PET-MAD-S 1.6 (machine-learned potential) run on tetragonal Ca2Zn7In (P-4m2, no. 115) finished: C44 = 27.32 GPa, Poisson's ratio (Voigt–Reuss–Hill average) = 0.322
r2SCAN+rVV10 run on tetragonal YFe4As2 (P42/mnm, no. 136), point defect Ge_As, substitution level 1/8 (remark: doubtful) finished: net magnetic moment of the simulation cell (spin only) = 42.6 μB